DFT results

Calculations on La7Ru3 [Pnma] with DFT-r2SCAN (remark: metallic, and in good metals electrons carry most of the heat) yield a K/μ of 2.68, a compressional wave velocity of 2.90 km/s, a shear wave velocity of 1.45 km/s, a mean sound speed of 1.63 km/s, a Debye temp. of 156 K and an amorphous limit of the lattice thermal conductivity of 0.34 W/(m K).

With DFT-r2SCAN, we obtain for Ru5VNb2 [Pbam] (remark: metallic, and in good metals electrons carry most of the heat) a K/μ of 2.31, a compressional wave velocity of 6.34 km/s, a shear wave velocity of 3.33 km/s, a mean sound speed of 3.72 km/s, a Debye temp. of 453 K and an amorphous limit of the lattice thermal conductivity of 1.2 W/(m K).

With DFT-r2SCAN, we obtain for Nb4RhPt3 [C2/m] (remark: metallic, and in good metals electrons carry most of the heat) a K/μ of 2.12, a compressional wave velocity of 5.41 km/s, a shear wave velocity of 2.91 km/s, a mean sound speed of 3.25 km/s, a Debye temp. of 384 K and an amorphous limit of the lattice thermal conductivity of 0.98 W/(m K).

Calculations on Ca2ZrO4 [Pbam] with DFT-r2SCAN yield a K/μ of 1.81, a compressional wave velocity of 7.42 km/s, a shear wave velocity of 4.18 km/s, a mean sound speed of 4.65 km/s, a Debye temp. of 586 K and an amorphous limit of the lattice thermal conductivity of 1.6 W/(m K).

Calculations on PbAgLu [P-62m] with DFT-r2SCAN (remark: metallic, and in good metals electrons carry most of the heat) yield a K/μ of 2.24, a compressional wave velocity of 3.26 km/s, a shear wave velocity of 1.73 km/s, a mean sound speed of 1.93 km/s, a Debye temp. of 200 K and an amorphous limit of the lattice thermal conductivity of 0.45 W/(m K).

Calculations on Sc2Sr2Sb2S [I4/mmm] with r2SCAN+rVV10 (remark: metallic, and in good metals electrons carry most of the heat) yield a K/μ of 1.95, a compressional wave velocity of 4.48 km/s, a shear wave velocity of 2.47 km/s, a mean sound speed of 2.75 km/s, a Debye temp. of 269 K and an amorphous limit of the lattice thermal conductivity of 0.56 W/(m K).

Calculations on Zn20Fe2Zr [Fd-3m] with DFT-r2SCAN (remark: metallic, and in good metals electrons carry most of the heat) yield a K/μ of 1.95, a compressional wave velocity of 4.77 km/s, a shear wave velocity of 2.63 km/s, a mean sound speed of 2.93 km/s, a Debye temp. of 360 K and an amorphous limit of the lattice thermal conductivity of 0.95 W/(m K).

With DFT-r2SCAN, we obtain for Mo5V4 [C2/m] (remark: metallic, and in good metals electrons carry most of the heat) a K/μ of 2.75, a compressional wave velocity of 6.39 km/s, a shear wave velocity of 3.16 km/s, a mean sound speed of 3.55 km/s, a Debye temp. of 433 K and an amorphous limit of the lattice thermal conductivity of 1.2 W/(m K).

Calculations on chromium diarsenide (CrAs2) [Pnnm] with DFT-r2SCAN yield a K/μ of 1.41, a compressional wave velocity of 5.45 km/s, a shear wave velocity of 3.30 km/s, a mean sound speed of 3.64 km/s, a Debye temp. of 416 K and an amorphous limit of the lattice thermal conductivity of 0.98 W/(m K).

With DFT-r2SCAN, we obtain for PdYAs [Pnma] (remark: metallic, and in good metals electrons carry most of the heat) a K/μ of 2.07, a compressional wave velocity of 4.92 km/s, a shear wave velocity of 2.67 km/s, a mean sound speed of 2.97 km/s, a Debye temp. of 331 K and an amorphous limit of the lattice thermal conductivity of 0.79 W/(m K).

Calculations on La7GeBi2N2 [I4/mmm] with r2SCAN+rVV10 (remark: metallic, and in good metals electrons carry most of the heat) yield a K/μ of 1.94, a compressional wave velocity of 3.84 km/s, a shear wave velocity of 2.12 km/s, a mean sound speed of 2.37 km/s, a Debye temp. of 233 K and an amorphous limit of the lattice thermal conductivity of 0.49 W/(m K).

With DFT-r2SCAN, we obtain for Zr4ZnGa [P4/mcc] (remark: metallic, and in good metals electrons carry most of the heat) a K/μ of 3.13, a compressional wave velocity of 4.71 km/s, a shear wave velocity of 2.23 km/s, a mean sound speed of 2.51 km/s, a Debye temp. of 274 K and an amorphous limit of the lattice thermal conductivity of 0.69 W/(m K).